DFT results

At the HSE06 level, S-site N (NS) in monoclinic CdCu<sub>2</sub>SiSeS<sub>3</sub> (Cm) (site 2a at 0.89 0 0.74) (remark: further charges may be stable) shows an acceptor level (0/-1) above E<sub>v</sub> of 0.67 eV and an acceptor level (0/-1) below E<sub>c</sub> of 1.42 eV.